DFT results

Q: What does harmonic transition-state theory on RPBE//rev-vdW-DF2 give for SiH₂(CH₃)₂* dissociation to SiH(CH₃)₂* + H* at the (0001) surface of ruthenium (remark: it probably has a faster way to split; no saddle was found on the path; a reactant or product has no intact minimum)?
A: The log10 of the site-normalized backward rate constant in s⁻¹ at unit coverages, 300 °C is 12.7.

Task: estimate the harmonic transition-state theory on rev-vdW-DF2 result for Si₂H₆(ads) → 2 SiH₃(ads) on Mo(110) with 3.6 preadsorbed Br atoms per nm² (periodic surface cell of 1.12 square nanometres) (remark: this method missed its lab check on clean surfaces' barriers; an adsorbed state may be short-lived; only an estimate, as no saddle converged; further bonds break past the saddle).
Answer: log10 of the site-normalized backward rate constant in s⁻¹ at unit coverages, 300 °C -6.8

Q: What does harmonic transition-state theory on RPBE//rev-vdW-DF2 give for the reaction CH3CH2CH3* → CH3CHCH3* + H* on Mo/Si-terminated tetragonal MoSi2(110)?
A: The log10 of the site-normalized backward rate constant in s⁻¹ at unit coverages, 300 °C is 8.2 and the log10 of the fraction of gas-phase collisions with the surface that lead to reaction at 300 °C is -14.9.

Task: estimate the harmonic transition-state theory on r²SCAN+rVV10//rev-vdW-DF2 result for the fragmentation of surface-bound Mo(HN(CH₃)₂)(NH) into Mo(NH) and HN(CH₃)₂ adsorbates on Mo/N-terminated beta-Mo₂N(001) (remark: the same calculation in rev-vdW-DF2 missed its lab check on barriers; the program warned about an electronic state).
Answer: log10 of the site-normalized backward rate constant in s⁻¹ at unit coverages, 300 °C 5.4

Task: estimate the harmonic transition-state theory on rev-vdW-DF2 result for the reaction RhO(EtCp)* → Rh(EtCp)* + O* on Rh(211) (remark: this method missed its lab check on barriers; the barrier may be far too high, as the path may not begin at the reactant's lowest pose).
Answer: log10 of the site-normalized backward rate constant in s⁻¹ at unit coverages, 300 °C 7.7

Task: estimate the harmonic transition-state theory on optB88-vdW//rev-vdW-DF2 result for the reaction SiH3SiH* → SiH3* + SiH* on Si/Ti-terminated C54-TiSi2(131) (axes a < b < c) (remark: the same calculation in rev-vdW-DF2 missed its lab check on barriers).
Answer: log10 of the site-normalized backward rate constant in s⁻¹ at unit coverages, 300 °C 6.3